Computed values

HSE06 predicts that Hf₂ZrN (Cmmm) has an E_f of -1.0 eV/atom.